Q: What does r2SCAN+rVV10 give for a Pca2_1 Hf₀.₅Zr₀.₅O₂ (001) slab in vacuum (3 cation layers) ([001] polar axis, Hf and Zr on alternating atomic planes, coverage per 26 Å² of 1 OH⁻ (positive face) and 1 H⁺ (negative face)) (remark: not checked against measurements)?
A: The polar displacement in the film's middle as a share of the bulk's (along the bulk's direction) is 113 %, the polar displacement of the cations relative to the anions in the film's middle (in-plane magnitude) is 0.030 Å and the polar displacement of the cations relative to the anions in the film's middle (toward the positive face) is 0.328 Å.

Q: What does r2SCAN+rVV10 give for a Pca2_1 HfO₂ (100) slab in vacuum (6 cation layers) (c is the polar axis, 3 O exchanged for 2 N, 1× per 25 Å² on each surface) (remark: not checked against measurements)?
A: The polar displacement in the film's middle as a share of the bulk's (along the bulk's direction) is 96 %, the polar displacement of the cations relative to the anions in the film's middle (in-plane magnitude) is 0.276 Å and the polar displacement of the cations relative to the anions in the film's middle (out-of-plane magnitude) is 0.000 Å.

Task: estimate the r2SCAN+rVV10 result for a Pca2_1 ZrO₂ (111) slab in vacuum (8 cation layers) (c-axis polarization, substitution of 2 F for one O on both sides of the slab (4 per side, cell area 46 Å²)) (remark: not checked against measurements).
Answer: polar displacement in the film's middle as a share of the bulk's (along the bulk's direction) 71 %, polar displacement of the cations relative to the anions in the film's middle (in-plane magnitude) 0.209 Å and polar displacement of the cations relative to the anions in the film's middle (toward the positive face) 0.060 Å

Q: What does r2SCAN+rVV10 give for a free-standing (11-20) film of 10 cation layers cut from wurtzite (P63mc) GaN (with 1 HCl taken up on each face per 29 Å² cell) (remark: not checked against measurements)?
A: The polar displacement in the film's middle as a share of the bulk's (along the bulk's direction) is 100 %, the polar displacement of the cations relative to the anions in the film's middle (in-plane magnitude) is 0.640 Å and the polar displacement of the cations relative to the anions in the film's middle (out-of-plane magnitude) is 0.000 Å.

Q: What does r2SCAN+rVV10 give for a free-standing wurtzite (P6_3mc) ZnO(112̄0) slab with 10 cation layers (H₂O uptake: 2 per 29 Å² per face) (remark: not checked against measurements)?
A: The polar displacement in the film's middle as a share of the bulk's (along the bulk's direction) is 100 %, the polar displacement of the cations relative to the anions in the film's middle (in-plane magnitude) is 0.626 Å and the polar displacement of the cations relative to the anions in the film's middle (out-of-plane magnitude) is 0.001 Å.